Computed values

Formula & Space group & Theory & Net moment [μB per atom] \\
\hline
La₇Ru₃ & Pnma, orthorhombic & r2SCAN+rVV10 & 0.00 \\
wurtzite-stannite Cu₂ZnGeS₄ & Pmn2₁, orthorhombic & DFT (r2SCAN) & 0.00 \\